Relaxed structures from a DFT study of a free-standing (0001) film of 7 cation layers cut from wurtzite (P63mc) AlN; 2×2 cell, with 3 × (OH⁻ added on the positive face and H⁺ added on the negative face), doped with 1 Ga for Al per 33 Å² cell

They can include metastable forms, forms that only their symmetry keeps from distorting, and reference structures, such as a clean host or a free molecule. Many lattices were held, and may come from another functional. Learned potentials proposed many of the starting structures, and made any amorphous part.

A film (27 Al, 1 Ga, 6 H, 28 N and 3 O atoms), relaxed in r2SCAN+rVV10:
65
Lattice="6.2034 0 0 3.1017 5.3723 0 0 0 32.8" pbc="T T F"
H 1.541 0.911 7.009
H 4.667 0.911 7.01
H 6.206 3.577 7.01
N 1.554 0.904 8.032
N 4.654 0.904 8.032
N 6.206 3.591 8.033
N 3.104 3.59 8.052
Al 6.206 1.8 8.633
Al 3.104 1.866 8.599
Al 4.597 4.452 8.599
Al 7.815 4.452 8.6
N 3.104 1.785 10.49
N 6.206 1.801 10.49
N 4.668 4.495 10.49
N 7.744 4.495 10.491
Al 1.563 0.9 11.119
Al 4.646 0.901 11.118
Al 3.105 3.591 11.076
Al 6.206 3.602 11.118
N 1.553 0.908 12.994
N 4.657 0.909 12.994
N 3.106 3.592 12.972
N 6.206 3.591 12.992
Al 3.105 1.807 13.605
Al 6.208 1.803 13.609
Al 4.652 4.486 13.603
Al 7.761 4.487 13.598
N 3.106 1.806 15.49
N 6.21 1.805 15.486
N 4.655 4.488 15.485
N 7.76 4.49 15.475
Al 1.553 0.906 16.104
Al 4.661 0.905 16.096
Al 3.101 3.6 16.103
Al 6.212 3.598 16.097
N 1.552 0.903 17.988
N 4.667 0.905 17.972
N 3.095 3.603 17.985
N 6.216 3.602 17.975
Al 3.118 1.802 18.563
Al 6.203 1.818 18.598
Al 4.662 4.474 18.594
Al 7.749 4.5 18.628
N 3.129 1.799 20.42
N 6.21 1.83 20.473
N 4.659 4.453 20.471
N 7.748 4.513 20.542
Al 1.571 0.902 20.976
Al 3.094 3.565 21.032
Al 4.668 0.956 21.128
Al 6.206 3.595 21.209
N 1.618 0.893 22.772
O 3.085 3.443 22.83
O 4.675 1.178 22.921
N 6.171 3.58 23.14
Ga 4.542 4.54 23.549
Al 2.991 1.714 23.716
Al 6.458 1.716 23.767
Al 7.722 4.286 24.192
O 1.691 2.573 24.799
N 3.151 5.294 24.751
N 3.525 0.345 25.118
H 2.701 0.131 25.679
H 4.156 0.78 25.791
H 3.289 5.255 25.76

A film (27 Al, 1 Ga, 6 H, 28 N and 3 O atoms), relaxed in r2SCAN+rVV10:
65
Lattice="6.2034 0 0 3.1017 5.3723 0 0 0 32.9" pbc="T T F"
H 1.543 0.894 7.015
H 4.667 0.894 7.016
H 6.207 3.562 7.016
N 1.555 0.887 8.038
N 4.655 0.887 8.039
N 6.207 3.576 8.039
N 3.105 3.574 8.059
Al 6.207 1.783 8.638
Al 3.105 1.851 8.606
Al 4.598 4.436 8.606
Al 7.816 4.436 8.607
N 3.105 1.768 10.495
N 6.207 1.783 10.495
N 4.669 4.478 10.496
N 7.744 4.477 10.497
Al 1.563 0.883 11.124
Al 4.647 0.884 11.124
Al 3.105 3.574 11.082
Al 6.206 3.584 11.123
N 1.553 0.889 12.999
N 4.656 0.89 12.998
N 3.106 3.573 12.978
N 6.206 3.573 12.997
Al 3.105 1.788 13.61
Al 6.206 1.784 13.612
Al 4.652 4.468 13.607
Al 7.761 4.467 13.602
N 3.104 1.785 15.494
N 6.205 1.785 15.487
N 4.654 4.47 15.488
N 7.758 4.469 15.479
Al 1.548 0.889 16.105
Al 4.66 0.883 16.1
Al 3.101 3.58 16.106
Al 6.209 3.576 16.099
N 1.543 0.891 17.987
N 4.663 0.877 17.978
N 3.1 3.583 17.986
N 6.211 3.577 17.976
Al 3.113 1.779 18.558
Al 6.192 1.797 18.614
Al 4.666 4.466 18.591
Al 7.746 4.467 18.626
N 3.128 1.773 20.41
N 6.182 1.807 20.502
N 4.671 4.464 20.464
N 7.751 4.454 20.534
Al 1.565 0.908 20.996
Al 3.125 3.541 21.001
Al 4.644 0.888 21.121
Al 6.192 3.578 21.23
N 1.639 0.912 22.798
O 3.291 3.431 22.777
O 4.532 0.895 22.907
N 6.094 3.657 23.18
Al 4.472 4.601 23.491
Al 3.011 1.783 23.712
Ga 6.523 1.833 23.875
Al 7.657 4.545 24.144
N 3.189 5.36 24.744
O 1.828 2.815 24.762
N 3.489 0.485 25.193
H 2.647 0.267 25.722
H 3.251 5.266 25.756
H 4.102 0.913 25.885

A film (27 Al, 1 Ga, 6 H, 28 N and 3 O atoms), relaxed in r2SCAN+rVV10:
65
Lattice="6.2034 0 0 3.1017 5.3723 0 0 0 32.8" pbc="T T F"
H 1.545 0.893 6.981
H 4.671 0.892 6.982
H 6.211 3.558 6.982
N 1.558 0.885 8.004
N 4.658 0.885 8.005
N 3.108 3.572 8.024
N 6.21 3.573 8.005
Al 3.108 1.848 8.571
Al 6.21 1.781 8.605
Al 4.601 4.434 8.571
Al 7.819 4.434 8.572
N 3.108 1.765 10.461
N 6.21 1.781 10.462
N 4.673 4.475 10.462
N 7.748 4.475 10.463
Al 3.109 3.571 11.048
Al 1.567 0.88 11.091
Al 4.65 0.881 11.09
Al 6.21 3.582 11.09
N 3.11 3.57 12.944
N 1.557 0.885 12.967
N 4.661 0.887 12.965
N 6.21 3.569 12.964
Al 3.109 1.784 13.578
Al 6.211 1.78 13.581
Al 4.656 4.463 13.575
Al 7.766 4.464 13.569
N 7.765 4.464 15.446
N 3.111 1.779 15.462
N 6.213 1.78 15.457
N 4.659 4.463 15.457
Al 1.556 0.881 16.074
Al 4.666 0.878 16.068
Al 3.105 3.573 16.075
Al 6.217 3.572 16.068
N 4.672 0.874 17.946
N 6.222 3.574 17.946
N 1.554 0.878 17.956
N 3.1 3.574 17.958
Al 3.121 1.771 18.531
Al 6.206 1.792 18.575
Al 4.669 4.45 18.56
Al 7.753 4.47 18.605
N 3.133 1.761 20.387
N 4.668 4.433 20.432
N 6.211 1.807 20.453
N 7.758 4.476 20.523
Al 1.573 0.879 20.949
Al 3.114 3.527 20.986
Al 4.672 0.92 21.105
Al 6.206 3.575 21.196
N 1.609 0.848 22.749
O 3.228 3.388 22.77
O 4.671 1.133 22.895
N 6.086 3.586 23.132
Al 4.462 4.532 23.443
Al 2.974 1.725 23.668
Al 6.44 1.705 23.727
Ga 7.617 4.362 24.227
N 3.17 5.262 24.698
O 1.647 2.533 24.757
N 3.475 0.474 25.158
H 2.635 0.301 25.708
H 3.265 5.212 25.71
H 4.129 0.888 25.819

A film (27 Al, 1 Ga, 6 H, 28 N and 3 O atoms), relaxed in r2SCAN+rVV10:
65
Lattice="6.2034 0 0 3.1017 5.3723 0 0 0 32.8" pbc="T T F"
H 1.543 0.907 6.979
H 4.669 0.91 6.979
H 6.206 3.571 6.979
N 1.556 0.9 8.002
N 4.656 0.9 8.002
N 3.107 3.586 8.021
N 6.207 3.587 8.002
Al 6.208 1.795 8.603
Al 3.106 1.862 8.569
Al 4.599 4.448 8.569
Al 7.817 4.448 8.567
N 3.105 1.78 10.46
N 6.208 1.796 10.46
N 4.67 4.491 10.46
N 7.745 4.49 10.457
Al 3.105 3.587 11.044
Al 1.564 0.896 11.091
Al 4.647 0.895 11.086
Al 6.208 3.598 11.086
N 3.104 3.588 12.939
N 1.554 0.902 12.969
N 4.658 0.901 12.96
N 6.209 3.587 12.959
Al 3.109 1.803 13.572
Al 6.205 1.799 13.575
Al 4.653 4.477 13.569
Al 7.762 4.481 13.572
N 6.174 1.82 15.448
N 4.655 4.443 15.448
N 3.141 1.82 15.453
N 7.76 4.484 15.457
Ga 1.552 0.902 16.097
Al 4.662 0.898 16.081
Al 3.101 3.594 16.088
Al 6.213 3.592 16.08
N 1.55 0.9 18.037
N 4.668 0.897 17.963
N 3.097 3.596 17.975
N 6.216 3.596 17.962
Al 3.124 1.798 18.564
Al 6.196 1.818 18.607
Al 4.665 4.464 18.594
Al 7.748 4.491 18.623
N 3.132 1.79 20.419
N 6.203 1.83 20.483
N 4.663 4.452 20.466
N 7.75 4.498 20.543
Al 1.569 0.903 20.974
Al 3.105 3.556 21.017
Al 4.667 0.94 21.128
Al 6.2 3.594 21.232
N 1.61 0.874 22.774
O 3.19 3.442 22.81
O 4.661 1.13 22.921
N 6.106 3.614 23.163
Al 4.474 4.558 23.478
Al 2.983 1.723 23.7
Al 6.454 1.732 23.76
Al 7.668 4.342 24.205
N 3.161 5.282 24.719
O 1.687 2.61 24.756
N 3.497 0.383 25.138
H 2.655 0.176 25.676
H 3.273 5.251 25.731
H 4.114 0.82 25.821

A film (27 Al, 1 Ga, 6 H, 28 N and 3 O atoms), relaxed in r2SCAN+rVV10:
65
Lattice="6.2034 0 0 3.1017 5.3723 0 0 0 32.8" pbc="T T F"
H 1.548 0.899 6.977
H 4.663 0.899 6.977
H 3.105 3.596 6.977
N 1.516 0.88 7.997
N 4.695 0.88 7.997
N 3.105 3.633 7.997
N 6.207 3.588 8.051
Ga 3.106 1.798 8.617
Al 6.207 1.865 8.589
Al 4.715 4.45 8.589
Al 7.7 4.45 8.59
N 3.105 1.797 10.533
N 6.207 1.78 10.482
N 4.641 4.492 10.482
N 7.773 4.492 10.483
Al 1.541 0.894 11.122
Al 4.67 0.895 11.122
Al 3.106 3.604 11.122
Al 6.207 3.588 11.068
N 1.555 0.901 12.997
N 4.656 0.903 12.996
N 3.106 3.588 12.996
N 6.206 3.588 12.967
Al 3.105 1.798 13.612
Al 6.208 1.803 13.603
Al 4.66 4.481 13.605
Al 7.754 4.481 13.599
N 3.105 1.797 15.495
N 6.208 1.8 15.482
N 4.656 4.481 15.487
N 7.756 4.482 15.476
Al 1.55 0.9 16.104
Al 4.661 0.897 16.097
Al 3.099 3.593 16.103
Al 6.211 3.589 16.101
N 1.546 0.897 17.987
N 4.665 0.893 17.975
N 3.093 3.594 17.986
N 6.213 3.592 17.977
Al 3.114 1.791 18.56
Al 6.199 1.811 18.605
Al 4.661 4.469 18.591
Al 7.745 4.488 18.632
N 3.125 1.783 20.417
N 6.202 1.824 20.482
N 4.659 4.451 20.464
N 7.747 4.494 20.548
Al 1.565 0.898 20.979
Al 3.102 3.55 21.015
Al 4.663 0.936 21.127
Al 6.196 3.59 21.231
N 1.606 0.867 22.777
O 3.187 3.435 22.809
O 4.656 1.125 22.921
N 6.101 3.607 23.163
Al 4.469 4.551 23.479
Al 2.98 1.718 23.701
Al 6.45 1.726 23.762
Al 7.663 4.337 24.205
N 3.156 5.276 24.72
O 1.683 2.605 24.756
N 3.492 0.377 25.139
H 2.65 0.171 25.675
H 3.266 5.243 25.732
H 4.109 0.813 25.823

A film (27 Al, 1 Ga, 6 H, 28 N and 3 O atoms), relaxed in r2SCAN+rVV10:
65
Lattice="6.2034 0 0 3.1017 5.3723 0 0 0 32.8" pbc="T T F"
H 1.582 0.899 7.008
H 4.665 0.925 6.977
H 3.146 3.556 6.977
N 1.571 0.893 8.031
N 4.674 0.932 7.998
N 3.156 3.561 7.998
N 6.181 3.554 7.992
Al 3.123 1.789 8.622
Al 6.223 1.851 8.59
Al 4.727 4.443 8.59
Ga 7.709 4.437 8.576
N 3.122 1.788 10.481
N 6.222 1.773 10.483
N 4.659 4.479 10.482
N 7.783 4.478 10.534
Al 1.563 0.887 11.113
Al 4.68 0.891 11.121
Al 3.125 3.584 11.121
Al 6.216 3.574 11.087
N 1.573 0.891 12.991
N 4.671 0.895 12.996
N 3.125 3.572 12.996
N 6.22 3.575 12.978
Al 3.122 1.785 13.617
Al 6.224 1.789 13.604
Al 4.675 4.47 13.607
Al 7.771 4.47 13.596
N 3.122 1.785 15.498
N 6.226 1.787 15.484
N 4.673 4.47 15.488
N 7.774 4.471 15.475
Al 1.567 0.888 16.107
Al 4.679 0.884 16.098
Al 3.117 3.581 16.104
Al 6.228 3.578 16.099
N 1.565 0.885 17.989
N 4.683 0.881 17.976
N 3.111 3.582 17.987
N 6.232 3.58 17.976
Al 3.133 1.779 18.56
Al 6.217 1.799 18.606
Al 4.68 4.457 18.592
Al 7.763 4.476 18.633
N 3.144 1.772 20.417
N 6.221 1.812 20.483
N 4.678 4.439 20.465
N 7.765 4.482 20.548
Al 1.585 0.886 20.979
Al 3.121 3.539 21.016
Al 4.682 0.925 21.127
Al 6.215 3.578 21.232
N 1.627 0.855 22.777
O 3.207 3.423 22.809
O 4.676 1.113 22.921
N 6.121 3.594 23.164
Al 4.489 4.538 23.479
Al 3 1.705 23.701
Al 6.47 1.713 23.762
Al 7.683 4.324 24.205
N 3.176 5.263 24.72
O 1.703 2.592 24.756
N 3.513 0.364 25.138
H 2.671 0.158 25.675
H 3.286 5.231 25.732
H 4.129 0.8 25.823
